tetragonal MnCo₂Pd₉ [P4/mmm] was studied in TM, where its density of states N(E) averaged over approximately E_F ± 0.4 eV equals 1.121 states/eV per atom, its near-E_F spin polarization equals -45.40 % and its largest single-site spin moment (m_max) equals 3.883 μ_B.